Computed values

At the PBE level, LiAgGeS3 (P21, No. 4) ((001) biaxial strain, ε = +2%) shows a unit-cell parameter a of 6.966 Å, a lattice constant b of 6.500 Å, a unit cell dimension c of 6.845 Å, a volumetric mass density of 3.514 g/cm^3, a mean nearest-neighbor separation of 2.317 Å and a d_min(Li–first shell) of 2.449 Å.

According to PBE, CuSbCl4 (C2/m, No. 12) has an effective mass of electrons of 0.71 m₀.

According to r²SCAN+D3(BJ)-ATM, ScInSiGeO7 (P1, No. 1) has a hole conductivity effective mass (directional harmonic mean) of 2.119 m₀.

According to PBEsol, a two-dimensional (2D) nanosheet of MoS2 has an enthalpy of formation of -0.98 eV atom⁻¹.

According to MACE-MPA-0 (machine-learned potential), ZnBi2O6 (Pmn21) (+1.2% uniaxial strain along [010]) has a cell volume per atom of 14.2 Å³/atom.

According to HSE06, HfZrO4 (P4/nbm) has a calculated minimum direct band gap of 5.536 eV.

According to PBEsol, VNiSi (F-43m, No. 216) (at the lattice parameters of TaNiSi) has a net magnetic moment μ of 0.32 μ_B/atom.

At the PBE+D3 level, Mg2ZnO3 (P-3m1, No. 164) (ε_[1-100] = +0.8%, uniaxial) shows a calculated electronic band gap of 3.16 eV.

In experiments on unstrained ZnS (phase not stated), the hole mass is 0.59 m_e. According to PBE, 6H-ZnS (P63mc) (-4.5% biaxial strain in the (0001) plane) has a hole conductivity effective mass (directional harmonic mean) of 0.432 m₀, an E(ε) − E(0) of 41.78 meV per atom and a mean in-plane normal stress in the tension-positive convention of -7.460 GPa.

According to GFN1-xTB (tight binding), TaW3S7Se (P3m1, No. 156) (remark: without LO-TO splitting) has a maximum zone-center phonon frequency (no LO-TO splitting) of 446 cm^-1.

According to PBEsol, Ge2SiC (P-4m2) (-2% biaxial strain in the (001) plane) has a unit-cell parameter a of 3.493 Å, a unit cell dimension c of 5.236 Å, a volumetric mass density of 4.817 g/cm^3, a mean nearest-neighbor separation of 2.125 Å, a d_min(Si–first shell) of 2.318 Å and a longest Si–neighbour distance in the first coordination sphere of 2.318 Å.

At the EAM (force field) level, PtPdNi2 (R3m) shows a shear modulus (VRH average) of 58.14 GPa, an E_Hill of 158.0 GPa, a C11 of 283.2 GPa, a C12 of 153.8 GPa, a C13 of 130.7 GPa and a C33 of 286.5 GPa.